Simulation summary

At the ωB97M-V/C-PCM//B3LYP-D4 level, the oxidation of the Ga–As bond in the GaAs cluster model Ga(OH)2(H2O)-AsH2 by Cl2 in aqueous solution (3 further explicit waters, etchant at 1 mol/L, multistep oxidation) (remark: this method missed its lab check; rough, as its top isn't a saddle; the metal has fewer neighbors than in many solids, so may react far more easily than its film; the metal may hold too few waters; ωB97M-V's barriers on metals are below measured ones) shows a Gibbs energy barrier at 25 °C (largest rise from the reactants or any minimum reached first) of 10.9 kJ/mol and a log10 of the Eyring rate per bond in s⁻¹ (25 °C, 1 mol/L of etchant) of 10.9.
According to optB88-vdW//rev-vdW-DF2, the dissociation of adsorbed CH3CH2I into adsorbed C2H5 and I on N(CH3)2-precovered Mo(110) (4.5 N(CH3)2 per nm²) (1.12 nm² cell) (remark: the same calculation in rev-vdW-DF2 missed its lab check on clean surfaces' barriers; the program warned about an electronic state; the layer rearranges into a higher form than its reference, and a lower one may exist; the barrier may be too low, as DFT didn't follow the whole path) has an activation barrier from the adsorbed reactant of 0.08 eV.
According to BEEF-vdW on rev-vdW-DF2 geometries, an ordered monolayer of the sulfonic acid C10H5F17O3S (R-SO3H → RSO3* + ½ H2, R = 1H,1H,2H,2H-perfluorodecyl) on Ru(0001) (clean surface) (3.17 molecules per nm², 2 per cell) (remark: not checked against measurements) has a reaction energy per molecule (from the uncoated surface and the gas, negative if favourable) of -2.24 eV and a work function of the uncoated surface of 5.24 eV.
At the HSE level, O interstitial near the SiO2–Si(110) interface (4.8 Å into the amorphous SiO2 from interface 1, bonded to 2 Si at charge 0, bonded to 2 Si at charge -2) (remark: one site in one model; a metastable level; the defect moves or rebonds away from this site; its depth differs with its charge; this method missed its lab check) shows a transition level above valence band of Si (0/-1) of 0.87 eV, a transition level below conduction band of Si (0/-1) of 0.26 eV, a transition level above valence band of amorphous SiO2 (0/-1) of 4.46 eV and a transition level below conduction band of amorphous SiO2 (0/-1) of 3.01 eV.
At the r²SCAN-D4//ωB97X-D3(BJ) level, the gas-phase dissociative ionization e⁻ + La(SiMe3)Cl2 → LaCl2 + SiMe3⁺ + 2 e⁻ (remark: not checked against measurements) shows a thermochemical threshold energy at 0 K of 8.43 eV.
At the r²SCAN+rVV10 level, an individual W adatom on Cu(100) in the presence of 0.25 ML of coadsorbed C (remark: this method missed its lab check on metal adatoms; functionals disagree on its spin; the added element's arrangement is assumed; one such structure, met by chance) shows an adsorption energy from the free atom, once it has entered or rearranged the surface of -5.951 eV.
According to r²SCAN, interstitial Rh in amorphous Ga2O3 (charge +1, mean over cells' lowest sites) (remark: a learned potential made the glass) has a Bader charge of Rh of 0.56 e and a net spin moment of 0.0 μB.
According to DD-PBE0 on HSE06 geometries, F on O's site next to S on O's site in monoclinic HfO2 [P21/c] (charge 0, spin 1/2, on the O site with 3 Hf at a mean 2.08 Å and the O site with 3 Hf at a mean 2.08 Å, about C1 symmetry, nucleus: Hf with 7 O at 2.04 to 2.27 Å, 5.61 Å from the atom with the most spin) (remark: hardly checked against measurements for such a metal; this charge is never the stable one; the orbital term is left out, and may be large; the isotropic part lacks core polarization) has an isotropic ¹⁷⁷Hf hyperfine coupling a of 10.4 MHz and an axial ¹⁷⁷Hf hyperfine coupling b (A∥ = a + 2b) of -0.28 MHz.
According to r²SCAN+rVV10//rev-vdW-DF2, the reaction 8 HfN(s) + Hf(N(CH3)2)4(g) → 3 Hf3N4(s) + 2 C(s) + 6 CH4(g) (remark: this method missed its lab check, putting depositions too far uphill) has an electronic reaction energy of -8.28 eV, a reaction free energy with each gas at 1 bar (200 °C) of -11.33 eV, a reaction free energy with each gas at 1 bar (300 °C) of -11.86 eV and a reaction free energy with each gas at 1 bar (400 °C) of -12.38 eV.
At the HSE level, interstitial Mg in ZrSiO4 [I41/amd] (remark: the carriers may be the host's own; a lower state may be missing; a charge may not be stable; this method missed its lab check on levels) shows an emission width at 300 K (hole capture at charge +1) of 0.72 eV.
At the HSE06 on r²SCAN+rVV10 geometries level, layered hexagonal (held flat) GaN with Mg on 8.33% of the cation sites and Hf on 8.33% of the cation sites (clamped to the wurtzite phase's (0001) plane at +2% biaxial strain, one quasi-random Ga40Mg4Hf4N48 cell) (remark: not checked against measurements) shows a highest filled level relative to the wurtzite film's (aligned at the anions) of 0.50 eV and a lowest empty level relative to the wurtzite film's (aligned at the anions) of 0.29 eV.
According to rev-vdW-DF2//r²SCAN+rVV10, the reaction H(g) → H(surface) on H-saturated 4H-SiC(000-1) (one H on each topmost C) after 8.1 H/nm² of adsorption (0.98 nm² cell) (remark: r2SCAN+rVV10 missed its lab check on metals; a rebuilt layer, which a real surface needn't reach; on the hexagonally stacked one of this polytype's two terraces) has a mean reaction energy (from zero up to this coverage) of -2.27 eV.
According to HSE06 ΔSCF on r²SCAN geometries, the complex formed by a tantalum-for-hafnium substitution and a nitrogen-for-oxygen substitution (TaHf–NO) in ordered Hf0.5Zr0.5O2 [Pc, monoclinic] (polar orthorhombic phase, Hf and Zr in alternate (001) planes, charge +2, on the O site with 2 Hf at 2.04 to 2.13 Å and 1 Zr at 2.17 Å, atom: N with 1 O at 1.55 Å, 1 Ta at 2.13 Å, 1 Hf at 2.18 Å and 1 Zr at 2.33 Å, part of the defect) (remark: such values missed their lab check) has a core-level N 1s binding-energy shift (relative to N on O's site at charge -1) of 3.26 eV.
At the LAK on r²SCAN geometries level, an O atom (bonded to 4 In; 2.79 Å from the defect) at an O vacancy holding one H (charge +1; as H on metal; the missing O was bonded to 2 In, 1 Ga and 1 Zn; nearest metals Zn at 2.0 Å, In at 2.2 Å, In at 2.3 Å, Ga at 2.5 Å and In at 3.3 Å) in a-InGaZnO (In:Ga:Zn = 1:2:1) (remark: such values missed their lab check; a learned potential made the glass) shows a quadrupole coupling C_Q of ¹⁷O of -1.63 MHz.
At the r²SCAN level, a free-standing 1.95 nm thick (100) film of OsAl [Pm-3m] (13 atomic layers, both faces Al-terminated) shows a density of states at the Fermi level of 0.564 states/(eV atom).
At the HSE06-D3(BJ)//r²SCAN+rVV10 level, the ligand transfer F* + TaCl5 → Cl* + TaFCl4, which hands Cl to a top Al atom (originally bonded to 3 O and 3 F) on α-Al2O3(0001) slab with a fluorinated surface holding 15.3 F per nm² (1.37 nm² cell) (remark: not checked against measurements; a surface atom is also pulled from its site; the product has a lower form) shows a reaction energy (from the separated reactants to the separated products) of 2.51 eV and a desorption energy of the gaseous product of 0.88 eV.
According to r²SCAN, MgZnO2 (Pmc21) with Ta on 6.25% of the Zn sites (1.3×10²¹ cm⁻³) (ordered alloy, periodic array of neutral dopants, at the undoped r2SCAN lattice, lowest competing form, site symmetry m) (remark: not checked against measurements) has an energy relative to the preferred form with site symmetry m of 0.09 eV, a mean nearest-neighbor distance of Ta of 1.982 Å, a shortest nearest-neighbor distance of Ta of 1.947 Å, a longest nearest-neighbor distance of Ta of 2.087 Å, a displacement of Ta from the lattice site of 0.26 Å and a magnetic moment per dopant of 0.99 μB.
According to HSE, the complex formed by a phosphorus vacancy defect and a carbon-for-phosphorus substitution (VP–CP) in ZB InP (charge +1, spin 1/2, about Cs symmetry, nucleus: In with 4 P at 2.55 to 2.60 Å, 8.4 Å from the atom with the most spin, mean of 2 alike) (remark: this charge is never the stable one) has a net spin on the atom (in its Voronoi cell) of 0.004 electrons, a net s spin on the atom (in its PAW sphere) of 0.001 electrons, a net p spin on the atom (in its PAW sphere) of 0.002 electrons and a net d spin on the atom (in its PAW sphere) of 0.001 electrons.
At the r²SCAN with HSE06 band edges level, a gallium-for-indium substitution (GaIn) in ordered In0.25Al0.75As [P-43m, cubic] (an ordered alloy, with the pure elements as reservoirs) (remark: not checked against measurements) shows a formation energy with Fermi level in mid gap of -0.18 eV and a most stable charge with Fermi level in mid gap of 0.00 e.
According to HSE06 ΔSCF on r²SCAN geometries, an O atom (neighbours Ga at 1.75 Å (which has 4 O), Ga at 1.80 Å (4 O); 2.48 Å from the defect) at an O vacancy holding two H (charge 0; as two H on metals; the missing O was bonded to 3 Ga; nearest metals Ga at 1.9 Å, Ga at 2.2 Å, Ga at 2.6 Å, Ga at 2.7 Å and Ga at 2.9 Å) in non-crystalline Ga2O3 (remark: not checked against measurements; a learned potential made the glass) has a core-level O 1s binding-energy shift (relative to its element's mean in the defect-free film) of -0.97 eV.
According to r²SCAN, the complex formed by a gallium vacancy defect and an aluminum-for-gallium substitution (VGa–AlGa) in InGaZnO4 [P2/m, monoclinic] (Ga and Zn ordered in rows, charge -3, C1 symmetry, atom: the defect's Al, with 5 O as neighbours) has an on-site force constant (stiffest axis, with all other atoms held) of 31.8 eV/Å², an on-site force constant (middle axis, with all other atoms held) of 22.7 eV/Å² and an on-site force constant (softest axis, with all other atoms held) of 11.6 eV/Å².
According to r²SCAN with HSE06 band edges, a ruthenium-for-aluminum substitution (RuAl) in ordered AlSb0.125As0.875 [F-43m, cubic] (an ordered alloy, on the 16e site with 3 As + 1 Sb neighbours at a mean 2.49 Å, with the pure elements as reservoirs) (remark: not checked against measurements) has a formation energy with Fermi level in mid gap of 2.61 eV and a most stable charge with Fermi level in mid gap of 1 e.
At the CCSD(T)//ωB97X-D3(BJ) level, the gas-phase abstraction SiH(CH3)3 + NH2 → Si(CH3)3 + NH3 (remark: the same calculation in ωB97M-V missed its lab check on activation energies) shows an activation enthalpy at 298 K (from separated reactants, doublet path) of 22.1 kJ/mol.
According to rev-vdW-DF2, the band of the N-C stretch of CH2 bonded to C and N (mixed with the N-C stretch of CH3 bonded to N; the higher in wavenumber of 2 such; 3 modes per cell) at the reacting site after the step N-H* + Hf(NEtMe)4 → N-Hf(NEtMe)3* + HNEtMe on NH2/H-terminated Si(100)-(2×1) (one of each per dimer, all NH2 on the same side of the dimer row) (1.2 nm² cell) (remark: the product may have lower forms) has a mean length of the stretching bonds of 1.458 Å.